Calculated properties

Compound  Space group  System  Functional  Result
W4Ta5(107) slab  I4/mmm, #139  -  r2SCAN meta-GGA  γ_surf 3.2 J m⁻²
ordered Cd0.125Zn0.875O  P3m1, #156  -  HSE06 hybrid DFT  volume 12 Å³/atom
Be3ZnTe4  P-43m, #215  -  HISS  theoretical bandgap energy Eg from HISS 2.96 eV; theoretical Eg^dir − Eg (HISS) 0.00 eV
NaNbO8P2  P21/c, #14  -  r2SCAN, of the electrons alone, at long wavelengths  optical birefringence 0.114; index of refraction 1.639
ZnGeTeO6  P312, #149  -  derived from HSE06, and from the Bethe-Salpeter equation (on r2SCAN's bands, from G0W0's gap), with any spin-orbit correction  spin-orbit-corrected transition energy of the lowest dipole-allowed exciton 4.49 eV
ZrW7  P4/mmm  (111) surface  r2SCAN+rVV10  γ_surf 3.9 J m⁻²
BiN9  P-1, #2  -  r2SCAN's bands fitted to HSE06's (with spin-orbit coupling)  Eg used (HSE06+SOC) 2.64 eV
CdCu2SiSeS3  Cm, #8  -  r2SCAN meta-GGA  incompressibility 78 GPa